Calculated properties

crystal	symmetry	method	result
trigonal AuRh3Zr2	P-3m1	r2SCAN meta-GGA	free-carrier plasma energy without interband screening 3.11 eV; minimum unscreened ħω_p over polarizations 2.92 eV; first (lowest) plasmon energy 12.63 eV; percentage of solar radiation absorbed by an opaque slab 45 %; daylight transmittance of a 10 nm film 18 %; hyperbolic bandwidth 0.00 eV
monoclinic B2O7Rb2U	C2/c	r2SCAN meta-GGA	mean Bader atomic volume of rubidium 26.1 Å³; mean Bader atomic volume of uranium 14.7 Å³; mean Bader atomic volume of boron 1.8 Å³; mean Bader atomic volume of oxygen 17.3 Å³
tetragonal NbTa2W	P4/mmm	r2SCAN meta-GGA	shear modulus μ 50.9 GPa; Young modulus 142 GPa; Poisson coefficient 0.39; density 15.2 g cm⁻³; modulus of hydrostatic compression 217 GPa; universal anisotropy factor A_U 0.24
monoclinic HfN4Sc2Y	P2/m	r2SCAN meta-GGA	DOS(E_F) 0.15 per eV per atom